The (10-10) facet of PtAgBi2 (space group P-3m1) (slab thickness = 7.7 Å) was studied in BLYP, where its WF equals 3.92 eV.

Within r2SCAN, the (11-20) facet of ScVO3 (space group R-3) (slab thickness = 5.1 Å) is found to have a WF of 3.85 eV.

Within PBEsol, the (100) facet of Nb5W4 (space group I4/mmm) (slab thickness = 9.7 Å) is found to have a WF of 4.10 eV.

The (100) facet of Ta3Nb2Fe (space group Cmmm) (slab thickness = 9.0 Å) was studied in PBEsol, where its WF equals 4.64 eV.

The (010) facet of TaNb3As2P2 (space group Cm) (slab thickness = 5.1 Å) was studied in HSE06 (remark: doubtful), where its WF equals 4.53 eV.

Within LDA, the (010) surface of Ca3Al2Si2 (space group Immm) (8.9 Å film) is found to have a WF of 3.17 eV.

Within PBEsol, the (100) facet of Ba3MgGe2 (space group Ibam) (slab thickness = 11.5 Å) is found to have a WF of 2.76 eV.

The (11-20) surface of PdGaO2 (space group R-3m) (8.8 Å film) was studied in r2SCAN, where its WF equals 4.67 eV.

The (110) facet of MoIr3Al2 (space group P4/mmm) (slab thickness = 4.1 Å) was studied in HSE06, where its WF equals 4.86 eV.

A (11-20) film of Ni2AgIn2 (about 9 Å thick) was studied in HSE06, where its WF equals 4.30 eV.

The (11-20) facet of BaNi3 (space group R-3m) (slab thickness = 10.2 Å) was studied in r2SCAN (remark: doubtful: the cells may be in different spin or electronic states, so their differences needn't come from the stated change), where its WF equals 2.94 eV.

A freestanding sheet of 2H-vanadium(IV) sulfide (3-layer slab) was studied in rev-vdW-DF2, where its WF equals 6.19 eV.